{"compound": "freestanding polar orthorhombic (Pmn2_1) HfO₂ (110) slab with 5 cation layers", "system": "indexed on a 3.4 × 5.1 × 3.8 Å cell, with 2 H2O taken up on each face per 47 Å² cell", "method": "r²SCAN+rVV10", "remark": "this method missed its lab check", "surface energy (mean of both faces, relative to the crystal and free H2O at 0 K) [J/m²]": 0.54, "energy change from the bare film (per H2O taken up, negative if favorable) [eV]": -1.627}
{"compound": "a free-standing (110) film of 7 cation layers cut from polar orthorhombic (Pca21) ZrO2", "system": "polar axis c, bare", "method": "one-shot HSE06 on r²SCAN+rVV10 orbitals and geometries", "remark": "not checked against measurements", "surface energy (mean of both faces) [J/m²]": 1.61, "energy relative to the bulk monoclinic (P21/c) phase [meV per cation]": 596.3, "energy of the crystal that it was cut from relative to the bulk monoclinic (P21/c) phase [meV per cation]": 62.4}
{"compound": "isolated slab with 6 metal-atom layers built from bulk P21/c Hf₀.₅Zr₀.₅O₂ in the (001) orientation", "system": "Hf and Zr in alternate planes, at +3% biaxial strain, bare", "method": "PBEsol on r²SCAN+rVV10 geometries", "remark": "not checked against measurements", "surface energy (mean of both faces, relative to the equally strained crystal) [J/m²]": 1.61, "energy relative to the bulk monoclinic (P21/c) phase without strain [meV per cation]": 553.8, "energy of the equally strained crystal that it was cut from relative to the bulk monoclinic (P21/c) phase without strain [meV per cation]": 81.2, "magnitude of the difference between its faces' vacuum levels [eV]": 0.02}